{"formula": "Y2CuGa", "sg": "P4/mmm, #123", "xc": "MACE-MPA-0 (machine-learned potential)", "Hill shear modulus [GPa]": 37.58, "modulus of elasticity (Hill average) [GPa]": 95.93, "elastic tensor component C11 [GPa]": 111.6, "elastic tensor component C12 [GPa]": 51.19, "elastic tensor component C13 [GPa]": 52.66, "elastic tensor component C33 [GPa]": 107.6}
{"formula": "NiPd4Ag3", "sg": "Fmmm, #69", "xc": "EAM (force field)", "Hill shear modulus [GPa]": 40.56, "modulus of elasticity (Hill average) [GPa]": 112.0, "maximum zone-centre phonon frequency ω_max of the modelled cell [cm^-1]": 208.7, "Pd5Ag3–Ni5Ag3 mixing energy (Fmmm endmembers as reference) [meV/atom]": 1.058, "νH": 0.381, "longitudinal wave velocity of the polycrystalline aggregate [km s⁻¹]": 4.355}
{"formula": "MgTaPt2", "sg": "P4/mmm, #123", "xc": "MACE-MPA-0 (machine-learned potential)", "Hill shear modulus [GPa]": 73.84, "modulus of elasticity (Hill average) [GPa]": 190.6, "elastic tensor component C11 [GPa]": 265.1, "elastic tensor component C12 [GPa]": 97.82, "elastic tensor component C13 [GPa]": 117.1, "elastic tensor component C33 [GPa]": 185.2}
{"formula": "SnO", "sg": "Pmn21, #31", "xc": "r²SCAN+rVV10", "Hill shear modulus [GPa]": 15.53, "modulus of elasticity (Hill average) [GPa]": 37.58, "νH": 0.210}
{"formula": "Hf3Ta3Ir10", "sg": "P2/m, #10", "xc": "SevenNet-0 (machine-learned potential)", "Hill shear modulus [GPa]": 26.82, "modulus of elasticity (Hill average) [GPa]": 77.88, "maximum zone-centre phonon frequency ω_max of the modelled cell [cm^-1]": 150.4, "Hf3Ir5–Ta3Ir5 mixing energy (Pbam endmembers as reference) [meV/atom]": 0.825, "νH": 0.452, "longitudinal wave velocity of the polycrystalline aggregate [km s⁻¹]": 3.975}
{"formula": "BaNb2O6", "sg": "Pbam, #55", "xc": "GGA-PBEsol", "Hill shear modulus [GPa]": 59.99, "modulus of elasticity (Hill average) [GPa]": 155.4, "νH": 0.295}
{"formula": "Sc4BiSe3", "sg": "I4/mmm, #139", "xc": "PET-OMat-S (machine-learned potential)", "Hill shear modulus [GPa]": 34.08, "modulus of elasticity (Hill average) [GPa]": 88.23, "elastic tensor component C11 [GPa]": 162.6, "elastic tensor component C12 [GPa]": 24.17, "elastic tensor component C13 [GPa]": 25.67, "elastic tensor component C33 [GPa]": 167.7}
{"formula": "Ti4TaRu3Al2", "sg": "P4mm, #99", "xc": "PET-MAD-S 1.6 (machine-learned potential)", "remark": "doubtful: it relaxed to a cell whose proportions differ from the given one's by over 8%", "Hill shear modulus [GPa]": 63.89, "modulus of elasticity (Hill average) [GPa]": 168.7, "elastic tensor component C11 [GPa]": 236.1, "elastic tensor component C12 [GPa]": 125.7, "elastic tensor component C13 [GPa]": 125.8, "elastic tensor component C33 [GPa]": 190.3}
{"formula": "InAlGaSe3", "sg": "Cm, #8", "xc": "PET-OMAD-S+D3(BJ) (machine-learned potential)", "Hill shear modulus [GPa]": 18.11, "modulus of elasticity (Hill average) [GPa]": 45.83, "maximum zone-centre phonon frequency ω_max of the modelled cell [cm^-1]": 387.8, "InGa2Se3–InAl2Se3 mixing energy (C2/m endmembers as reference) [meV/atom]": -3.881, "νH": 0.265}
{"formula": "Mg5LaAg4", "sg": "P4/mmm", "xc": "PET-MAD-S 1.6 (machine-learned potential)", "Hill shear modulus [GPa]": 26.27, "modulus of elasticity (Hill average) [GPa]": 67.59, "elastic tensor component C11 [GPa]": 64.70, "elastic tensor component C12 [GPa]": 46.10, "elastic tensor component C13 [GPa]": 44.73, "elastic tensor component C33 [GPa]": 75.83}
{"formula": "Mn3Fe3Ni4", "sg": "P4/mmm, #123", "xc": "MEAM (force field)", "Hill shear modulus [GPa]": 60.81, "modulus of elasticity (Hill average) [GPa]": 162.6, "elastic tensor component C11 [GPa]": 293.4, "elastic tensor component C12 [GPa]": 81.26, "elastic tensor component C13 [GPa]": 120.9, "elastic tensor component C33 [GPa]": 262.2}
{"formula": "Hg2Ge2PAs3", "sg": "C2", "xc": "PBEsol+D3(BJ)", "Hill shear modulus [GPa]": 30.33, "modulus of elasticity (Hill average) [GPa]": 79.29, "νH": 0.307}
{"formula": "Ti4FeZn", "sg": "P4/mmm, #123", "xc": "MACE-MPA-0 (machine-learned potential)", "Hill shear modulus [GPa]": 61.45, "modulus of elasticity (Hill average) [GPa]": 160.1, "elastic tensor component C11 [GPa]": 230.8, "elastic tensor component C12 [GPa]": 75.19, "elastic tensor component C13 [GPa]": 109.9, "elastic tensor component C33 [GPa]": 171.5}
{"formula": "CaCu3", "sg": "R-3m", "xc": "PET-MAD-S 1.6 (machine-learned potential)", "Hill shear modulus [GPa]": 31.55, "modulus of elasticity (Hill average) [GPa]": 81.41, "elastic tensor component C11 [GPa]": 153.9, "elastic tensor component C12 [GPa]": 59.68, "elastic tensor component C13 [GPa]": 22.49, "elastic tensor component C33 [GPa]": 94.63}
{"formula": "GaAl3P3Bi", "sg": "R3m", "xc": "GGA-PBEsol", "Hill shear modulus [GPa]": 37.23, "modulus of elasticity (Hill average) [GPa]": 95.08, "elastic tensor component C11 [GPa]": 129.1, "elastic tensor component C12 [GPa]": 45.86, "elastic tensor component C13 [GPa]": 40.06, "elastic tensor component C33 [GPa]": 129.6}
{"formula": "Al3GaBP5", "sg": "Cm, #8", "xc": "MACE-MPA-0 (machine-learned potential)", "Hill shear modulus [GPa]": 44.57, "modulus of elasticity (Hill average) [GPa]": 115.1, "maximum zone-centre phonon frequency ω_max of the modelled cell [cm^-1]": 518.1, "Al3B2P5–Al3Ga2P5 mixing energy (Imm2 endmembers as reference) [meV/atom]": 25.32, "νH": 0.291, "empirically estimated Vickers hardness [GPa]": 6.731}
{"formula": "CaMgBi", "sg": "I4/mmm, #139", "xc": "PET-OMat-S (machine-learned potential)", "Hill shear modulus [GPa]": 21.77, "modulus of elasticity (Hill average) [GPa]": 54.35, "elastic tensor component C11 [GPa]": 63.17, "elastic tensor component C12 [GPa]": 33.30, "elastic tensor component C13 [GPa]": 14.26, "elastic tensor component C33 [GPa]": 74.29}
{"formula": "SrMg3ZnO5", "sg": "Cm, #8", "xc": "rigid-ion Morse (force field)", "Hill shear modulus [GPa]": 63.15, "modulus of elasticity (Hill average) [GPa]": 157.4, "maximum zone-centre phonon frequency ω_max of the modelled cell [cm^-1]": 686.7, "νH": 0.246, "longitudinal wave velocity of the polycrystalline aggregate [km s⁻¹]": 6.442, "polycrystalline transverse sound velocity [km s⁻¹]": 3.739}
{"formula": "HgZn2Se2Te", "sg": "P3m1", "xc": "GGA-PBEsol", "Hill shear modulus [GPa]": 20.79, "modulus of elasticity (Hill average) [GPa]": 55.29, "elastic tensor component C11 [GPa]": 84.52, "elastic tensor component C12 [GPa]": 38.92, "elastic tensor component C13 [GPa]": 35.46, "elastic tensor component C33 [GPa]": 98.51}
{"formula": "Cu2In2TeSeS2", "sg": "P1, #1", "xc": "PET-OMat-S+D3(BJ) (machine-learned potential)", "Hill shear modulus [GPa]": 20.45, "modulus of elasticity (Hill average) [GPa]": 55.12, "maximum zone-centre phonon frequency ω_max of the modelled cell [cm^-1]": 324.9, "CuInSeS–CuInTeS mixing energy (P1 endmembers as reference) [meV/atom]": 3.928, "νH": 0.348, "longitudinal wave velocity of the polycrystalline aggregate [km s⁻¹]": 3.998}
{"formula": "Ti6C2N", "sg": "P42/mnm, #136", "xc": "MACE-MPA-0 (machine-learned potential)", "Hill shear modulus [GPa]": 104.5, "modulus of elasticity (Hill average) [GPa]": 265.6, "elastic tensor component C11 [GPa]": 308.0, "elastic tensor component C12 [GPa]": 147.4, "elastic tensor component C13 [GPa]": 115.4, "elastic tensor component C33 [GPa]": 367.5}
{"formula": "Sn3Si5Ge8", "sg": "R3m, #160", "xc": "MACE-MPA-0 (machine-learned potential)", "Hill shear modulus [GPa]": 28.57, "modulus of elasticity (Hill average) [GPa]": 74.63, "elastic tensor component C11 [GPa]": 103.8, "elastic tensor component C12 [GPa]": 44.06, "elastic tensor component C13 [GPa]": 42.05, "elastic tensor component C33 [GPa]": 113.8}
{"formula": "Sc8As3PSb4", "sg": "I4/mmm, #139", "xc": "MACE-MPA-0 (machine-learned potential)", "Hill shear modulus [GPa]": 45.81, "modulus of elasticity (Hill average) [GPa]": 113.5, "maximum zone-centre phonon frequency ω_max of the modelled cell [cm^-1]": 277.5, "Sc2AsSb–Sc2PSb mixing energy (P4/mmm endmembers as reference) [meV/atom]": -1.640, "νH": 0.239, "longitudinal wave velocity of the polycrystalline aggregate [km s⁻¹]": 5.182}
{"formula": "BaPdAg2Ga4", "sg": "R-3m", "xc": "MACE-MPA-0 (machine-learned potential)", "Hill shear modulus [GPa]": 15.95, "modulus of elasticity (Hill average) [GPa]": 43.30, "elastic tensor component C11 [GPa]": 87.61, "elastic tensor component C12 [GPa]": 51.55, "elastic tensor component C13 [GPa]": 32.75, "elastic tensor component C33 [GPa]": 61.32}
{"formula": "FePtNi2", "sg": "Pm, #6", "xc": "EAM (force field)", "Hill shear modulus [GPa]": 56.71, "modulus of elasticity (Hill average) [GPa]": 154.9, "νH": 0.366, "longitudinal wave velocity of the polycrystalline aggregate [km s⁻¹]": 4.508, "polycrystalline transverse sound velocity [km s⁻¹]": 2.072, "Debye temperature ΘD from the average sound velocity [K]": 307.3}
{"formula": "Li5CuO4", "sg": "C2/m, #12", "xc": "GGA-PBEsol", "Hill shear modulus [GPa]": 45.43, "modulus of elasticity (Hill average) [GPa]": 115.5, "νH": 0.271, "longitudinal wave velocity of the polycrystalline aggregate [km s⁻¹]": 7.090, "polycrystalline transverse sound velocity [km s⁻¹]": 3.974}
{"formula": "Ti4Ni3PtGe4", "sg": "P-43m", "xc": "SevenNet-0 (machine-learned potential)", "Hill shear modulus [GPa]": 31.23, "modulus of elasticity (Hill average) [GPa]": 87.08, "maximum zone-centre phonon frequency ω_max of the modelled cell [cm^-1]": 256.9, "TiPtGe–TiNiGe mixing energy (F-43m endmembers as reference) [meV/atom]": 8.418, "νH": 0.394, "longitudinal wave velocity of the polycrystalline aggregate [km s⁻¹]": 4.913}
{"formula": "Rb2Cd2SSe2", "sg": "C2/m", "xc": "GGA-PBEsol", "Hill shear modulus [GPa]": 9.76, "modulus of elasticity (Hill average) [GPa]": 25.60, "νH": 0.311, "longitudinal wave velocity of the polycrystalline aggregate [km s⁻¹]": 2.800, "polycrystalline transverse sound velocity [km s⁻¹]": 1.466}
{"formula": "Ba2Bi2O2Te3", "sg": "C2/m, #12", "xc": "GGA-PBEsol", "Hill shear modulus [GPa]": 20.15, "modulus of elasticity (Hill average) [GPa]": 50.84, "νH": 0.261, "longitudinal wave velocity of the polycrystalline aggregate [km s⁻¹]": 2.991, "polycrystalline transverse sound velocity [km s⁻¹]": 1.701}
{"formula": "BaMgAgGa", "sg": "R3m", "xc": "PET-OMat-S (machine-learned potential)", "Hill shear modulus [GPa]": 11.80, "modulus of elasticity (Hill average) [GPa]": 31.73, "elastic tensor component C11 [GPa]": 68.90, "elastic tensor component C12 [GPa]": 30.03, "elastic tensor component C13 [GPa]": 19.04, "elastic tensor component C33 [GPa]": 43.19}
{"formula": "Ag2HfS2Te", "sg": "C2/m, #12", "xc": "PET-OMAD-S (machine-learned potential)", "Hill shear modulus [GPa]": 15.34, "modulus of elasticity (Hill average) [GPa]": 40.16, "maximum zone-centre phonon frequency ω_max of the modelled cell [cm^-1]": 335.6, "νH": 0.309, "longitudinal wave velocity of the polycrystalline aggregate [km s⁻¹]": 2.904, "polycrystalline transverse sound velocity [km s⁻¹]": 1.526}
{"formula": "Co2NiCu3", "sg": "P3m1", "xc": "PET-OMat-S (machine-learned potential)", "Hill shear modulus [GPa]": 68.25, "modulus of elasticity (Hill average) [GPa]": 180.6, "elastic tensor component C11 [GPa]": 282.1, "elastic tensor component C12 [GPa]": 145.7, "elastic tensor component C13 [GPa]": 93.18, "elastic tensor component C33 [GPa]": 301.3}